formula  symmetry  method  remark  energy of formation [eV per atom]
LiAu2ZnAl  P3m1  HSE06 hybrid DFT  -  -0.4
LuSc3O6  R3  DFT (PBEsol)  -  -3.6
Zr3Ir6Fe2Co  C2/m  BEEF-vdW  -  -0.5
TaNi  P21/m  DFT (PBEsol)  -  -0.2
RuTeF  P3m1  r²SCAN+rVV10  -  -0.7
WCo3In2  P4/mmm  RPA@r²SCAN  -  0.2
AlGaSi2O6  P31m  r²SCAN+D3(BJ)-ATM  -  -2.7
YScZn6  P4/mmm  DFT-LDA  -  -0.3
Cs3KAg2P2  Pm  PET-OMat-S+D3(BJ) (machine-learned potential)  -  -0.3
K2Cu2SeS  C2/m  HSE06 hybrid DFT  -  -0.8
Hf2CrN  R-3m  DFT (PBEsol)  doubtful: two programs disagree under PBEsol  -0.7
H2InI3Br2  P1  r²SCAN+D3(BJ)  -  -0.6